Calculated properties

## InBN2 in P-4m2
PBE results
remark: doubtful: it includes the strain energy of another functional's geometry
mixing enthalpy with respect to F-43m BN and F-43m InN: 614.8 meV/atom